formula	space group	theory	theoretical density [g/cm3]	E_compound − E_competing phases [meV atom⁻¹]
NiSi₂O₅	C2/c	r2SCAN+U	3.83	117